Calculated properties

Compound, Case, Functional, Remark, Fermi-referenced W 4f7/2 XPS binding energy calibrated to a single measured peak [eV], Binding energy offset of the tungsten 4f7/2 photoemission peak from the substrate's own peak [eV]
clean W(110), "surface W atom (bonded to 10 W, and to O and C of the adsorbate; 0.1 Å above the adsorbate-free surface's top heavy atom; one of 2 alike) beside reacted CO2 (split into CO (on W) and O (on W)), coverage 0.88 per nm²", PBEsol ΔSCF on r²SCAN+rVV10 geometries, "its lab check passed, but had no case like this; other products may be lower", 31.37, -0.02